[r2SCAN on HSE06 geometries] zinc blende gallium arsenide, B–Ga defect pair (B(Ga)–Ga(As)), charge -1, spin 1/2, about Cs symmetry, nucleus: As with 4 Ga at 2.45 to 2.46 Å, 4.1 Å from the atom with the most spin, mean of 2 alike (remark: rough, as it's sensitive to the k-mesh): arsenic-75 quadrupolar coupling constant CQ = -15.4 MHz
[r2SCAN on HSE06 geometries] wurtzite gallium nitride (P6₃mc), As–Li defect pair (As(N)–Li(Ga)), charge -1, spin 1/2, about C3v symmetry, nucleus: As with 3 Ga at 2.30 Å and 1 Li at 2.39 Å, part of the defect and with the most spin: arsenic-75 quadrupolar coupling constant CQ = 166 MHz, site spin magnetisation (Voronoi-cell integration) = 0.432 electrons